Computed values

- HfSnSi2O8 in Immm: PBEsol (remark: without LO-TO splitting) highest zone-center phonon 862 cm-1
- NiCuAl in P3m1: PBEsol (remark: without LO-TO splitting) highest zone-center phonon 346 cm-1